Q: What does HSE06 at r2SCAN's lattice give for a B<sub>Ga</sub>-Zn<sub>Ga</sub> pair in gallium arsenide (GaAs) (charge -1, Cs symmetry, local vibrational mode: the highest of 3)?
A: The harmonic vibrational frequency (64-site supercell, single k-point) is 549 cm-1.

Task: estimate the r2SCAN ΔSCF on r2SCAN+rVV10 geometries result for an O atom (bonded to 2 O) of intact adsorbed O3 on HfO<sub>2</sub>(-111) (monoclinic, fluorinated, F coverage 18.3 nm⁻²) (θ = 0.76 nm⁻²) (remark: not checked against measurements; the surface is metastable, as it has a lower form; functionals disagree widely).
Answer: initial-state part of the O 1s shift (relative to O bonded to 2 O in gaseous O3) 1.53 eV